Computed values

[SevenNet-l3i5 (machine-learned potential)] ZrPtSi (P-62m, #189) (remark: without LO-TO splitting): highest-frequency Γ mode without LO–TO splitting = 345 1/cm
[r2SCAN] Hf4AuGeC2 (P-6m2, #187), +1.5% biaxial strain parallel to (0001): electronic DOS in a window of about ±0.2 eV centered on the Fermi energy = 0.426 states/eV per atom, strain energy = 6.990 meV per atom, average in-plane stress (σ_xx + σ_yy)/2 (tensile > 0) = 4.500 GPa
[PBEsol] CaZn (Pnma): K_0 = 35 GPa
[rSCAN] BaPtBiO6 (P-31m, #162) (remark: doubtful: the average over energy may be far from the value at the Fermi level itself, and can even change the other way): electronic DOS in a window of about ±0.4 eV centered on the Fermi energy = 0.324 states/eV per atom
[HSE06+D3] C7H6ClNO2 (P-1, #2) (remark: doubtful): CBM effective mass = 4.32 m_0
[EAM (force field)] Co2PtPd (P4/nmm, #129): lowest ω_opt(Γ) (< 0 if imaginary) = 53.47 1/cm
[BEEF-vdW] Ti2VIr2CoAl2 (I-4, #82) (remark: doubtful: it includes the strain energy of another functional's geometry): formation energy from the elements = -0.67 eV/atom
[LDA] TiV2SnS8 (P2/m, #10) (remark: doubtful: it includes the strain energy of another functional's geometry): formation energy from the elements = -0.99 eV/atom
[HSE06+D3] carbon ditelluride (Pbcn, #60), +1.6% biaxial strain parallel to (001): calculated energy gap = 1.72 eV
[MACE-MPA-0 (machine-learned potential)] FePt4Ni4 (I4/mmm) (remark: without LO-TO splitting): highest-frequency Γ mode without LO–TO splitting = 242 1/cm
[r2SCAN] Rb2InH5 (P4/mmm, #123): calculated energy gap = 1.77 eV
[PBEsol] Ca3Ni7SiGe (R-3m), R-3m order with 0% unlike pairs: atomic volume = 14.5 Å³/atom